crystal & space group & method & ħω_p (intraband, unscreened) [eV] & lowest principal unscreened plasma frequency [eV] & lowest plasmon excitation energy [eV] & solar absorptance of an opaque sample [%] & luminous transmittance T_lum for a 10 nm thin film [%] & hyperbolic bandwidth [eV] \\
\hline
Au1 Cu2 Ge1 S4 & I-42m & r2SCAN meta-GGA & 2.56 & 2.36 & 18.48 & 71 & 64 & 0.00 \\